Computed values

Crystal, Symmetry, Theory, Remark, Result
tetragonal Pt7ZnBi2P2, No. 139, r2SCAN meta-GGA, -, distance between the nearest platinum and phosphorus atoms 2.29 Å; distance between the nearest platinum and zinc atoms 2.78 Å; distance between the nearest platinum and bismuth atoms 2.82 Å
monoclinic Ba3Ge4Si2, No. 12, r2SCAN meta-GGA, -, shear modulus of elasticity 28.3 GPa; Young's modulus 69.8 GPa; Poisson coefficient 0.23; crystal density 4.97 g/cc; bulk modulus (K) 42.6 GPa; universal anisotropy factor A_U 0.31
monoclinic BiGaO3, No. 8, r2SCAN meta-GGA, elastically unstable, C44 28.1 GPa; C55 68.6 GPa; C66 23.4 GPa; C15 32.3 GPa; C25 24.4 GPa; C35 27.3 GPa
tetragonal MnPd5Al2, No. 139, r2SCAN meta-GGA, -, "plasma energy 4.45 eV; v_F,rms 6.07 ×10⁵ m/s; product of electrical resistivity ρ and carrier mean free path λ 16.1 ×10⁻¹⁶ Ω m²; lowest plasma frequency ω_p 4.42 eV; maximum plasma frequency 4.51 eV; figure of merit ρλ along the optimal transport axis 15.8 ×10⁻¹⁶ Ω m²"
cubic Ni3B7O13I boracite, -, r²SCAN+U, -, average Ni Bader charge 1.32 e; average B Bader charge 2.43 e; average O Bader charge -1.58 e; average I Bader charge -0.45 e
monoclinic Mg5Zn12Ga2, No. 12, r2SCAN meta-GGA, -, mean atomic volume 16.8 A^3/atom
monoclinic CaSeO3 (calcium selenite), No. 4, r2SCAN meta-GGA, -, effective electron mass in the a direction 1.8 m0; conduction-band effective mass along b 4.7 m0; out-of-plane (⊥ ab) electron effective mass m* 29 m0
monoclinic Zr2CrSi2, No. 12, r2SCAN meta-GGA, -, electric field gradient V_zz at Cr 1.09 ×10²¹ V/m²; chromium electric field gradient (EFG) asymmetry parameter 0.86; absolute value of eQV_zz/h at the chromium nucleus 3.96 MHz; highest nuclear quadrupole resonance frequency of chromium 2.21 MHz